Calculated properties

| compound | case | functional | remark | electronic energy of reaction [eV] | Gibbs free energy of reaction at 200 °C and 1 bar partial pressure of each gas [eV] | Gibbs free energy of reaction at 300 °C and 1 bar partial pressure of each gas [eV] | Gibbs free energy of reaction at 400 °C and 1 bar partial pressure of each gas [eV] |
|---|---|---|---|---|---|---|---|
| the reaction Ru(cymene)(tmm)(g) + 4 H2(g) → Ru(s) + 7 C2H4(g) | cymene: p-cymene, tmm: trimethylenemethane | rev-vdW-DF2 | this method missed its lab check, putting depositions too far uphill | 2.11 | 0.06 | -0.42 | -0.89 |